Calculated properties

| Crystal | System | Method | Remark | Mean size of the quadrupole coupling C_Q of ⁷¹Ga (over all) [MHz] | Mean size of the quadrupole coupling C_Q of ⁷¹Ga (over the 17 bonded to 4 O) [MHz] | Mean size of the quadrupole coupling C_Q of ⁷¹Ga (over the 7 bonded to 5 O) [MHz] |
|---|---|---|---|---|---|---|
| amorphous form of InGaZnO4 | 24 Ga atoms, melt-quench model no. 2, without defects | HSE06 on r²SCAN geometries | such values missed their lab check; a learned potential made the glass | 18.6 | 18.8 | 18.1 |